Computed values

crystal & system & theory & remark & result \\
\hline
Cu atom loss on electron ionization of gas-phase Cu(O$_2$CH) (giving rearranged O$_2$CH⁺ + 2e⁻) & - & ωB97M-V//ωB97X-D3(BJ) & not checked against measurements & thermochemical threshold E$_{th}$(0 K) 11.13 eV \\
amorphous ternary oxide containing gallium and zinc in a mole ratio of 1 to 5 & Zn atom (bonded to 4 O at 1.85 to 2.03 Å), quenched sample no. 1, free of defects & DFT (r2SCAN) & such values missed their lab check; a learned potential made the glass & C_Q(⁶⁷Zn) -24.1 MHz; η$_Q$ 0.63 \\